First-principles data

Calculations on tantalum tungsten molybdenum sulfide (TaW₂MoS₈) in P3m1 (uniaxially strained by -1.5% along [11̄00]) with r2SCAN+D3(BJ) yield a mean transverse strain of 0.292 %.

Calculations on gamma-indium monoselenide (uniaxially strained by -1% along [0001]) with PBE+D3(BJ) yield a mean transverse strain of 0.169 %.

With r2SCAN meta-GGA, we obtain for Si5CGe4 in R3m (+2% uniaxial strain along [1-100]) a mean transverse strain of -0.449 %.

With r2SCAN meta-GGA, we obtain for NaBaZrBiO₆ in P4/nmm (uniaxially strained by -1.5% along [110]) a mean transverse strain of 0.295 %.

Calculations on lead tin oxide (PbSnO₂) in P4mm (uniaxially strained by +0.5% along [110]) with rev-vdW-DF2 yield a mean transverse strain of -0.148 %.

Calculations on Al2AsSb in R3m (-1% uniaxial strain along [11-20]) with r2SCAN meta-GGA yield a mean transverse strain of 0.237 %.

With r2SCAN meta-GGA, we obtain for NbOsO4 in Cmmm (+2% uniaxial strain along [100]) a mean transverse strain of -0.669 %.

Calculations on Ga₅As₂Sb₃ in R3m (uniaxially strained by +3% along [0001]) with DFT (PBE) yield a mean transverse strain of -0.495 %.

Calculations on GeSiO4 in P321 (+1% uniaxial strain along [0001]) with DFT (PBEsol) yield a mean transverse strain of -0.404 %.

With DFT (PBEsol), we obtain for Sb₂MnFeO₆ in R3 (uniaxially strained by +2% along [0001]) a mean transverse strain of -0.104 %.

Calculations on Ni₃PSn₂Cl in R3m (uniaxially strained by -1% along [112̄0]) with DFT (PBE) yield a mean transverse strain of 0.300 %.

Calculations on PbFCl in P6₃/mmc (uniaxially strained by +1% along [0001]) with DFT (PBE) yield a mean transverse strain of -0.164 %.

With PBE+D3(BJ), we obtain for Zr₂SSe₂Te in P3m1 (uniaxially strained by +1% along [11̄00]) a mean transverse strain of -0.331 %.

Calculations on Ti₂ZrCN₂ in P3m1 (uniaxially strained by +1% along [11̄00]) with r2SCAN meta-GGA yield a mean transverse strain of -0.219 %.

Calculations on the Ti-Ru-Ir-Al compound TiRuIrAl in P4mm (uniaxially strained by +3% along [001]) with DFT (PBEsol) yield a mean transverse strain of -0.730 %.

Calculations on magnesium zinc selenide (MgZnSe₂) in P3m1 (uniaxially strained by +0.75% along [0001]) with DFT (PBEsol) yield a mean transverse strain of -0.217 %.

With DFT (PBEsol), we obtain for calcium indium silicide (CaIn₂Si₂) in P4mm (uniaxially strained by +0.5% along [001]) a mean transverse strain of -0.096 %.

With DFT (PBEsol), we obtain for ruthenium cobalt nickel silicide (RuCoNiSi₆) in P3m1 (uniaxially strained by +2% along [11̄00]) a mean transverse strain of -0.697 %.

Calculations on Nb₂WCN₂ in P3m1 (uniaxially strained by -1.6% along [0001]) with DFT (PBE) yield a mean transverse strain of 0.296 %.

With DFT (PBE), we obtain for CsKNO₈I in I4̄m2 (uniaxially strained by -1.2% along [110]) a mean transverse strain of 0.502 %.

Calculations on the W-Mo compound WMo₃ in R3̄m (uniaxially strained by -2.4% along [11̄00]) with DFT (PBE) yield a mean transverse strain of 0.767 %.

With DFT (PBE), we obtain for Ga2AlPAs2 in P3m1 (-1.2% uniaxial strain along [0001]) a mean transverse strain of 0.225 %.

With DFT (PBEsol), we obtain for C40 CrSi2 in P6222 (+2% uniaxial strain along [0001]) a mean transverse strain of -0.421 %.

Calculations on tungsten molybdenum selenide (WMo₃Se₈) in P6̄m2 (uniaxially strained by -1% along [11̄00]) with PBE+D3(BJ) yield a mean transverse strain of 0.184 %.

Calculations on Ti4CN3 in P4/mmm (+1% uniaxial strain along [001]) with DFT (PBE) yield a mean transverse strain of -0.183 %.

With DFT (PBE), we obtain for zirconium titanate in I4̄m2 (uniaxially strained by -1.5% along [001]) a mean transverse strain of 0.477 %.

Calculations on cadmium zinc sulfide (CdZnS₂) in P4̄m2 (uniaxially strained by -1% along [110]) with DFT-LDA yield a mean transverse strain of 0.405 %.

Calculations on aluminum telluride in P3̄m1 (uniaxially strained by -1.2% along [112̄0]) with PBE+D3(BJ) yield a mean transverse strain of 0.387 %.

Calculations on tungsten molybdenum vanadium sulfide (WMo₂VS₈) in P3m1 (uniaxially strained by +2% along [112̄0]) with PBE+D3(BJ) yield a mean transverse strain of -0.368 %.

With DFT (PBE), we obtain for CoAg2Cu in R3m (-3% uniaxial strain along [0001]) a mean transverse strain of 0.804 %.

Calculations on hafnium molybdenum lead sulfide (HfMoPb₂S₄) in P6̄m2 (uniaxially strained by +1.5% along [11̄00]) with rev-vdW-DF2 yield a mean transverse strain of -0.403 %.

With DFT (PBEsol), we obtain for beta-tin nitride (uniaxially strained by -1.5% along [0001]) a mean transverse strain of 0.421 %.